DFT results

| compound | space group | system | theory | remark | result | experiment |
|---|---|---|---|---|---|---|
| PrPd2Au3 | Imm2 | - | r²SCAN | - | volume 19.1 Å³/atom | - |
| Tl3SbS4 | I-43m | - | r²SCAN+rVV10 | - | density 6.36 g/cm³; energy above competing phases 27 meV/atom; cohesive energy 3.13 eV/atom | Tl3SbS4 (P1): density 6.45 g/cm³ (X-ray density, X-ray diffraction) |
| rhombohedral GdSBr | R-3m, no. 166 | - | r²SCAN+rVV10 | - | largest atomic moment 6.96 μB; magnetisation 0.00 T; lead of parallel spins over the best other order -1 meV per magnetic atom | - |
| rock-salt BaO | Fm-3m | - | r²SCAN | - | density 5.98 g/cm³; energy above competing phases -511 meV/atom; cohesive energy 5.20 eV/atom | density 5.992 g/cm³, cohesive energy 984 kJ/mol (heats of formation) |
| trigonal HfCu2As2 | P-3m1, no. 164 | - | r²SCAN+rVV10 | - | density 9.03 g/cm³; energy above competing phases 26 meV/atom; cohesive energy 4.71 eV/atom; states at Fermi level 0.12 per eV per atom | - |
| alpha-BiB3O6 | C2 | - | r²SCAN | - | formation energy -2.29 eV/atom | - |
| BaMg2F6 | C2/m | - | a learned potential, on slabs that it relaxed and DFT didn't | - | mean surface energy of the equilibrium shape, from slabs that a learned potential relaxed and DFT didn't 0.52 J/m²; share of the equilibrium shape on its main form of face, from slabs that a learned potential relaxed and DFT didn't 49 %; flatness of the equilibrium shape, from slabs that a learned potential relaxed and DFT didn't 1.18; elongation of the equilibrium shape, from slabs that a learned potential relaxed and DFT didn't 1.38; sphericity of the equilibrium shape, from slabs that a learned potential relaxed and DFT didn't 0.88 | - |
| ScRh4In4 | R-3m | (0001) surface | BEEF-vdW, on RPBE's structures | - | adsorption energy of H by BEEF-vdW -0.08 eV; adsorption energy of CH3 by BEEF-vdW 0.80 eV; adsorption energy of H less that of CH3 by BEEF-vdW -0.88 eV | - |
| ZrNiP | Pnma | - | r²SCAN | - | density 7.11 g/cm³; energy above competing phases 64 meV/atom; cohesive energy 5.77 eV/atom; states at Fermi level 0.45 per eV per atom | - |
| hexagonal KCa(CO3)F | P-6m2, no. 187 | - | r²SCAN | - | formation energy -2.62 eV/atom | - |
| hexagonal Sr3Ca3IrPt2 | P-6, no. 174 | - | r²SCAN | - | magnetic moment 0.00 μB/atom | - |
| HfO2: monoclinic HfO2 with 2 Al and 2 H added, and 2 Hf and 1 O removed, in charge state +2, structure 2c1fae | - | - | Our DFT code (PBEsol) | - | energy from the start 0.03 eV | - |
| rhombohedral TlScO2 | R-3m, no. 166 | - | r²SCAN | - | magnetic moment 0.00 μB/atom | - |
| SiO2 in the SSZ-35 (STF) framework at 6 bar and 355 K | - | - | PBE-D3(BJ) | - | energy above the quartz form 10.8 kJ/mol per T | - |
| TlMgCl3 | Pnma | - | r²SCAN | - | volume 26.0 Å³/atom | - |
| cubic InTe | Fm-3m, no. 225 | (210) slab | GGA-PBE | - | surface energy 0.23 J/m2 | - |
| rhombohedral KYTe2 | R-3m, no. 166 | point defect Sb_Te | the study of a defect (r²SCAN+rVV10, against HSE06's band edges, with one trapped carrier's self-interaction removed) | - | defect's formation energy in mid-gap, under the growth that favours it 0.70 eV; peak energy of the emission 0.95 eV; defect's classical barrier to capture 0.69 eV | - |
| solid solution of 47 mol% GaAs in InAs, Zn-doped at a level of 10^19.3 cm⁻³, after growth at 500 °C with anion share 1 | - | - | VASP (PBEsol with hybrid band edges) | - | log10 of the holes per cm³ 19.27; supersaturation 0.0817 eV | - |
| As-doped Si (20 nm, 1×10²¹ cm⁻³) on Ga-doped Si (1×10¹⁷ cm⁻³) annealed for 0.05 s at 1150 °C | - | - | Our DFT code (PBEsol) | - | drive-in 3.28 nm; sheet resistance 332 Ω/sq; slope at the junction 0.312 nm/decade; active dopant at the surface 16.9 10¹⁹ cm⁻³ | - |
| iron Σ3(112) CSL boundary decorated with two atoms of zirconium | - | - | spin-polarised PBE | - | boundary energy -0.502 J/m²; segregation energy -0.601 eV per solute; segregation energy of the least bound solute -0.840 eV; boundary expansion 2.30 Å | - |
| 10^18.6 cm⁻³ B-doped silicon grown at a temperature of 900 °C | - | - | VASP (PBEsol with hybrid band edges) | - | log10 of the holes per cm³ 18.60; log10 of the solubility per cm³ 19.36; supersaturation -0.293 eV | - |
| PuAl4 | I4/mmm | interstitial H | r²SCAN | - | binding energy of one added H atom -0.24 eV; volume that one added H atom takes up 1.5 Å³; change of the cell's net moment with one H atom added 0.21 μB | - |
| rhombohedral Mg3As2 | R32, no. 155 | - | r²SCAN | - | calculated band gap 1.77 eV | Mg3As2 (cubic, Ia-3): band gap 2.6 eV |
| triclinic Cs4LiSiO4 | P-1, no. 2 | (1-20) slab | GGA-PBE | - | surface energy 0.06 J/m2 | - |
| Ti2Ni2SnSb | R3m | (01-12) surface, no spin | r²SCAN+rVV10 | - | surface energy 1.80 J/m2 | - |
| MoS2 doped with tantalum (10^18.5 cm⁻³) and oxygen (10^16.6 cm⁻³) and annealed at 600 °C following growth at 600 °C in 10^−4 bar of hydrogen with anion share 1 | - | - | Our DFT code (r²SCAN) | hydrogen from H2 or its compound with the anion, whichever gives it the lower chemical potential; in holes, at the solubility limit | log10 of the doping limit per cm³ 17.01 | - |
| orthorhombic CsBaGaTe3 | Cmcm, no. 63 | - | r²SCAN+rVV10 | - | volume 42.3 Å³/atom | - |
| monoclinic NiRhSb2Te2 | P21, no. 4 | - | r²SCAN | - | density 8.35 g/cm³; energy above competing phases 49 meV/atom; cohesive energy 3.64 eV/atom; states at Fermi level 0.50 per eV per atom | - |
| ZrN/1.8 nm HfO2/0.7 nm SiO2 gate stack (oxygen plane: 3 N, contact plane: 4 Hf, 2nd plane: 2 C) | - | - | GGA-PBEsol | - | work of separation 8.51 J/m² | - |
| SrTh2Pt3 | Cmcm | - | GGA-PBE | - | volume 25.6 Å³/atom | - |
| tetragonal Co4Zn3Ge3 | I4/mmm, no. 139 | - | r²SCAN | - | density 8.39 g/cm³; energy above competing phases 75 meV/atom; cohesive energy 3.51 eV/atom; states at Fermi level 0.27 per eV per atom | - |
| ThNCl | R-3m | - | r²SCAN+rVV10 | - | formation energy -2.44 eV/atom | - |